Computed values

Compound; Symmetry; System; Theory; Remark; Result
intermetallic TiRu2RhAl2; Cmmm; +2.4% [010] uniaxial strain, lateral dimensions fixed; PBEsol; -; "DOS near EF (about ±0.2 eV) 0.422 states/eV per atom; energy relative to the unstrained structure 8.680 meV/atom; σ (uniaxial, tension positive) 8.356 GPa"
LiSr2NSe; P4/mmm; -; HSE06; doubtful: it includes the strain energy of another functional's geometry; enthalpy of formation -1.18 eV per atom
ordered Ba0.5Sr0.5NbO3; Fm-3m; -; PBEsol; -; "aggregate shear-wave velocity VS 3.829 km/s; Debye characteristic temperature from elastic data 537.3 K"
intermetallic Ir5Pt3; P4/mmm; -; HSE06; -; lowest zone-centre optic mode frequency (negative when imaginary) 49.32 cm-1
SrGe4Se2S3; Immm; -; vdW-DF2; doubtful; me* 0.25 m_e
titanium cobalt silicide (TiCoSi); P-62m; +2.4% [11-20] uniaxial strain; HISS; -; calculated band gap Eg 0.00 eV
ordered Zr0.5Ti0.5S2; P-3m1; -; PBEsol0; -; calculated band gap Eg 1.63 eV
In2AlPSb2; Cm; external pressure of 1 GPa; PBEsol; -; calculated lowest direct band-gap energy E_dir 0.332 eV